First-principles data

Zr₄GaP [P4/mcc] / DFT-r2SCAN / number of electrons in occupied 4d states per Zr atom 3.1 / centre of gravity of the occupied Zr 4d states with respect to the Fermi energy -1.45 eV / number of electrons in occupied 4s states per Ga atom 1.1 / centre of gravity of the occupied Ga 4s states with respect to the Fermi energy -6.45 eV / number of electrons in occupied 4p states per Ga atom 2.4 / centre of gravity of the occupied Ga 4p states with respect to the Fermi energy -2.12 eV
Tl₂SiS₃ [P1̄] / r²SCAN with spin–orbit coupling / r2SCAN E_g w/ SOC 2.14 eV [measured: band gap 2.6 eV]
Rb₃Ag₂MgF₉ [P3̄m1] / DFT-r2SCAN / distance between the nearest magnesium and fluorine atoms 1.99 angstrom / distance between the nearest silver and fluorine atoms 2.17 angstrom / distance between the nearest rubidium and fluorine atoms 3.00 angstrom
V₄PdPt₅ [P4/mmm] / DFT-r2SCAN / density of states at the Fermi level with spin-orbit coupling 0.68 per eV per atom
ScIn2 [I41/amd] / DFT-r2SCAN / electric field gradient V_zz at Sc -0.68 ×10²¹ V/m² / EFG asymmetry parameter η at the Sc site 0.53 / Sc quadrupolar coupling constant C_Q (absolute value) 3.63 MHz / highest-frequency Sc NQR line 0.754 MHz
Rb₂KUTe₄ [P2/m] / r²SCAN+rVV10 shifted to the HSE06 gap / theoretical excess of the optical onset over the energy gap 0.14 eV / photon energy at which the direct absorption coefficient reaches 10 μm⁻¹ 1.69 eV / direct absorption coefficient at 589 nm 18 per μm / ideal solar cell efficiency η (thickness L = 0.5 μm, direct absorption) 27.4 %
RbCeNiS3 [Cmcm] / r²SCAN+rVV10 / m_e* 9.50 m_e
Y3Fe4CmO12 [Pm] / r²SCAN+U / m_h* along b 4.3 m_e / hole eff. mass (3° from a) 8.0 m_e / m_h at 3° to the (001) plane normal 11 m_e
FeGeSbO₆ [P4₂nm] / DFT-HSE06 / theoretical band gap 3.5 eV
Tl₂PtCl₆ [Fm3̄m] / DFT-HSE06 / theoretical smallest direct band-gap energy E_g,dir 2.60 eV / theoretical band gap with SOC 2.55 eV / theoretical minimum direct band gap with spin-orbit coupling 2.62 eV
Li4NiRuO6 [C2] / r²SCAN with spin–orbit coupling / anisotropy constant K 0.42 MJ/m³ / MAE 0.14 meV per magnetic atom
AgGa₂Te₃I [Cm] / r²SCAN+rVV10 / number of electrons in occupied 4d states per Ag atom 9.9 / centroid of the occupied Ag 4d PDOS (E_VBM = 0) -4.01 eV / number of electrons in occupied 4s states per Ga atom 1.1 / centroid of the occupied Ga 4s PDOS (E_VBM = 0) -7.53 eV / number of electrons in occupied 4p states per Ga atom 1.9 / number of electrons in occupied 5s states per Te atom 1.7
Y₅Au₂Sn [I4/mcm] / DFT-r2SCAN / average Y Bader charge 1.47 e / average Au Bader charge -2.33 e / average Sn Bader charge -2.43 e
half-Heusler LiAlSi / DFT-r2SCAN / theoretical smallest direct band-gap energy E_g,dir 1.96 eV
Ca₃InN₃ [Cmcm] / DFT-r2SCAN / average Ca Bader charge 1.44 e / average In Bader charge 0.92 e / average N Bader charge -1.75 e
La₂Rh₃Au [R3̄m] / DFT-r2SCAN / unscreened Drude plasma frequency ħω_p 3.67 eV / position of the lowest plasmon resonance 9.83 eV / plasmonic quality factor −ε_1/ε_2 at 633 nm 0.22 / fraction of incident sunlight absorbed by an opaque specimen 40 % / visible transmittance T_vis at a film thickness of 10 nm 22 % / width of the energy range where the principal components of Re ε differ in sign 0.00 eV